Simulation summary

Q: What does PET-OMAD-S (machine-learned potential) give for La6InPbGe (No. 174)?
A: The incompressibility is 41 GPa.

Task: estimate the PBEsol result for ordered LaAl0.5Ga0.5O3 (No. 14).
Answer: incompressibility 182 GPa

Q: What does PBEsol give for W3OsS4 (P-1)?
A: The incompressibility is 182 GPa.

Q: What does PET-OMat-S (machine-learned potential) give for Ga2B3N3As2 (No. 8)?
A: The incompressibility is 157 GPa.

Task: estimate the r²SCAN result for InAl3P2Sb2 (C2).
Answer: incompressibility 67 GPa

Task: estimate the LDA result for Cs2PdS2 (No. 71).
Answer: incompressibility 42 GPa

Q: What does PBEsol give for Ag2Cu7 (No. 162)?
A: The incompressibility is 152 GPa.

Q: What does PET-MAD-S 1.6 (machine-learned potential) give for Mg2Rh3Ge2 (No. 166)?
A: The incompressibility is 122 GPa.

Q: What does SevenNet-0 (machine-learned potential) give for silver aluminum ditelluride (No. 31)?
A: The incompressibility is 38 GPa.

Task: estimate the MACE-MPA-0 (machine-learned potential) result for YNi2Zn4 (P42/mnm).
Answer: incompressibility 90 GPa

Task: estimate the PET-OMat-S (machine-learned potential) result for ordered Mg0.125Hg0.125Zn0.75S0.5Se0.5 (No. 42).
Answer: incompressibility 58 GPa

Q: What does MACE-MPA-0 (machine-learned potential) give for BaAgCuS2 (No. 67)?
A: The incompressibility is 48 GPa.

Task: estimate the MACE-MPA-0 (machine-learned potential) result for ordered LaCo2Si0.5Ge0.5N (No. 38).
Answer: incompressibility 125 GPa

Q: What does SevenNet-0 (machine-learned potential) give for Hf3In (No. 194)?
A: The incompressibility is 111 GPa.

Q: What does HISS give for Zn3Al5 (No. 166)?
A: The incompressibility is 85 GPa.

Task: estimate the SevenNet-0 (machine-learned potential) result for MnPt4Co4 (I4/mmm).
Answer: incompressibility 188 GPa

Q: What does PET-OMat-S (machine-learned potential) give for Au6InSn3 (Cmc21)?
A: The incompressibility is 70 GPa.

Q: What does PET-OMat-S (machine-learned potential) give for Y3In3SeS5 (No. 8) (remark: doubtful: the cells may differ in a second way, such as a distortion that only some of them made, so their differences needn't come from the stated change)?
A: The incompressibility is 19 GPa.

Task: estimate the MACE-MPA-0 (machine-learned potential) result for Li6LaCeBi4 (No. 12).
Answer: incompressibility 39 GPa

Q: What does r²SCAN give for ordered BeSiAs0.5P1.5 (No. 6)?
A: The incompressibility is 93 GPa.

Task: estimate the MACE-MPA-0 (machine-learned potential) result for NiCuAg5Zn (No. 47).
Answer: incompressibility 94 GPa

Q: What does PBEsol give for NaLiCuAs (No. 40)?
A: The incompressibility is 38 GPa.

Task: estimate the PBEsol result for Mg5TiIr6 (Immm).
Answer: incompressibility 169 GPa

Q: What does EAM (force field) give for Fe4Pd2Pt3 (No. 42)?
A: The incompressibility is 211 GPa.